Computed values

Within rev-vdW-DF2, CNH2 adsorbed on Ru(10-11) is found to have an adsorbate net charge from Bader charge analysis of -0.45 e, a ΔΦ upon adsorption (1 adsorbate per 0.93 nm²) of -0.76 eV and a top harmonic vibrational frequency of the adsorbed species of 3449 1/cm.